[transition-state theory on r2SCAN+rVV10 (no better than guessing on published processes)] uncovered TiN(100) compared with amorphous SiO₂ having an OH density of 4.1 nm⁻², initial uptake of MoOF4 after the inhibitor acetylacetone (enol) (100 Pa; a full layer wherever it stays), 10 Pa precursor partial pressure (remark: this method missed its lab check on sticking probabilities; first steps on ideal surfaces, not a film's selectivity; one patch of a glass that a learned potential made; the slab has a lower form; this approach missed its lab check on selectivity; uptake on TiN(100) may be too low): log10 of the uptake rate on TiN(100) over that on SiO2 (250 °C) = 0.0